Calculated properties

BiMgO2Br (Amm2) | r2SCAN+rVV10 | formation energy: -1.9 eV per atom
AlYSe$_3$ (Pnma, No. 62) | r2SCAN+rVV10 | formation energy: -1.6 eV per atom
GaTl$_2$KF$_6$ (C2/m, No. 12) | r2SCAN+rVV10 | formation energy: -2.6 eV per atom
VSeS (P3m1) | r2SCAN | formation energy: -0.9 eV per atom